Crystal, Symmetry, System, Method, Result
GdH2, Fm-3m, -, DFT (r2SCAN), Re(ε) at 633 nm 1.9; imaginary part of the dielectric constant at a wavelength of 633 nm 3.2
monoclinic Np3Hg2KCl12, #12, 237Np Mössbauer resonance, DFT (r2SCAN), mean isomer shift δ with respect to NpAl2 8 mm/s